DFT results

Calculations on an Au(Cu) center (site 3 of 4) in Co3Cu4 (space group R3m, No. 160) (25% Au) with PBEsol+DMFT yield a maximum PM-phase persistent d-shell moment of 1.086 μB and a largest instantaneous d-shell magnetic moment of 1.684 μB.
Calculations on the (101) surface plane of Ta2NbO6 (space group P42/mnm, No. 136) (8.6 Å film) with r2SCAN+D3(BJ) yield a specific surface energy of 2.1 J/m^2.
With SCAN+rVV10, we obtain for a neutral Va(Mg) center in MgScNi4 (space group F-43m, No. 216) (24-atom cell, from the pure elements) (remark: doubtful: it includes the strain energy of another functional's geometry) an E_form of 2.2 eV.
Calculations on Hf4ZrTiN6 (space group P-1, No. 2) with r2SCAN yield a mean density of states in a window of roughly ±0.4 eV centred on EF of 0.329 states/eV per atom.
With LDA, we obtain for the (110) surface of Hf2MoPd (space group Fm-3m) (6.9 Å film) a mean density of states in a window of roughly ±0.2 eV centred on EF of 0.968 states/eV per atom.
With PBEsol, we obtain for a W(Nb) center in NbPt6In (space group P4/mmm, No. 123) (1 in 4) a mean density of states in a window of roughly ±0.4 eV centred on EF of 0.509 states/eV per atom.
Calculations on the (001) surface of MoIr2 (space group Cmcm) (10.9 Å film) with PBEsol yield a calculated energy band gap of 0.0 eV.
With PBEsol+DMFT, we obtain for Ge substituting for Mn in L12 MnPt3 (space group Pm-3m) (1 in 8) a maximum PM-phase persistent d-shell moment of 3.991 μB and a largest instantaneous d-shell magnetic moment of 4.092 μB.
Calculations on the (001) surface plane of HfVO4 (space group P21/c, No. 14) (14.6 Å film) with vdW-DF yield a valence band maximum below the vacuum level of 4.8 eV.
With HSE06, we obtain for the (010) surface plane of Pd4CuSn (space group C2/m, No. 12) (8.6 Å film) a work function of 4.3 eV.
With PBEsol, we obtain for Ba4PdAu (space group C2/c, No. 15) a mean density of states in a window of roughly ±0.4 eV centred on EF of 0.804 states/eV per atom, a modulus of rigidity (Hill average) of 7.87 GPa, a modulus of elasticity (Hill average) of 19.97 GPa, a νH of 0.269, an isotropic aggregate VP of 2.154 km s⁻¹ and a vt (polycrystal) of 1.212 km s⁻¹.
Calculations on a neutral Va(Au) center in Ca2AuO2Br (space group R-3m, No. 166) (24-atom cell) with SCAN+rVV10 yield a calculated widest gap in the density of states around EF of 2.975 eV and a calculated occupied-unoccupied gap of 0.074 eV.
Calculations on a Cu(Rh) center in V7Rh (space group Im-3m, No. 229) (1 in 4) with MACE-MPA-0 (machine-learned potential) yield a substitutional energy of 1.6 eV.
With HSE06, we obtain for a (001) slab of Ni3Bi2Te2 (about 12 Å thick (on the ordered crystal's own axes), with Sb for the outermost Bi) a mean density of states in a window of roughly ±0.2 eV centred on EF of 0.456 states/eV per atom.
Calculations on TaVGa (space group Imma, No. 74) with HSE06 yield a calculated energy band gap of 0.0 eV.
With HSE06, we obtain for TiPdSi (space group Pnma, No. 62) (remark: doubtful: it includes the strain energy of another functional's geometry) a formation energy of -1.0 eV atom⁻¹.